According to MACE-MPA-0 (machine-learned potential), CuFe<sub>2</sub>Co<sub>2</sub>Ni<sub>7</sub> [P-4m2, no. 115] (+1.12% shear strain between [110] and [001]) has an energy relative to the unstrained cell of 0.575 meV/atom and a shear stress of 1.471 GPa.
At the GGA-PBE level, ScGaN<sub>2</sub> [P4/mmm, no. 123] shows a bulk modulus of 189 GPa.